We ran GGA-PBE on Zn substituting for Hg (site 2 of 2) in a sheet of Hg₆O₇Si₂ (8.33% Zn doping) and found that its thickness d from the bottommost to the topmost atom is 4.259 Å, its average distance from the dopant site to its nearest neighbor is 1.813 Å and its per-atom area change ΔA/A_0 is 0.626 %.

When a nanosheet of S₂Se₄Sn₂V (C2/m) (2 ML) is calculated with PBE+D3(BJ), the thickness d from the bottommost to the topmost atom is 9.328 Å and the mean interlayer spacing ⟨d⟩ is 5.794 Å.